When the reaction Si-C + HCl → Si-Cl + H-C of one molecule with one Si-C bond in a-SiOCN containing 11 at.% H (Si40O40N18C10H14 cell) (at one 1.88 Å bond picked as typical, with the attacked Si bonded to 2 O, 1 N and 1 C, and the leaving C to 4 Si at angles of 105°, 111° and 122° to the bond) is calculated with r2SCAN+rVV10 (remark: not checked against measurements; the glass is a bond-switching model), the reactant complex energy with respect to the isolated molecule and the empty glass is -0.47 eV.
When the reaction P-O + H2S → P-SH + H-O of one molecule with one P-O bond in BPSG (Si28B6P4O75 model, Si:B:P = 14:3:2) (at one 1.57 Å bond picked as typical, with the attacked P bonded to 4 O, and the leaving O to 1 P and 1 Si at an angle of 123° to the bond) is calculated with r2SCAN on r2SCAN+rVV10 geometries (remark: not checked against measurements; the glass is a bond-switching model), the reactant complex energy with respect to the isolated molecule and the empty glass is 0.00 eV.